Calculated properties

a-GaZnO (Ga:Zn = 5:1), O atom (neighbours Ga at 1.84 Å (which has 4 O), Ga at 1.85 Å (4 O), Ga at 2.02 Å (4 O)), pristine, quenched model 5, 1 eV broadening, energies calibrated against the measured ZnO peak by r2SCAN with half a core hole (remark: not checked against measurements; a learned potential made the glass) -> O K-edge absorption cross section at the 1st of 4 peaks 1.00 Mb, peak absorption cross section at the oxygen K edge (2nd peak out of 4) 1.10 Mb, O K-edge XANES peak cross-section (peak 3 of 4) 1.11 Mb, cross section at the 4th of 4 maxima in the O K-edge XANES 0.45 Mb